* h-BN, Al_B, at the measured lattice, charge -1, spin 1/2, about Cs symmetry, nucleus: Al with 3 N at 1.78 to 1.79 Å, part of the defect, 2.42 Å from the atom with the most spin: HSE06 (remark: this charge is never the stable one; the isotropic part lacks core polarization) smallest-magnitude principal component of A(²⁷Al) 345 MHz, principal ²⁷Al hyperfine coupling of second-largest magnitude 347 MHz, largest-magnitude principal value of the ²⁷Al hyperfine tensor 432 MHz